compound & symmetry & theory & result \\
\hline
TiCuIn & P63/mmc & DFT (r2SCAN) & wavenumber of the lowest-lying optical phonon at the Brillouin zone centre (negative if imaginary) 77.42 cm⁻¹ \\
CaZn & Pm-3m & r2SCAN+rVV10 & average volume per atom 24 A^3/atom \\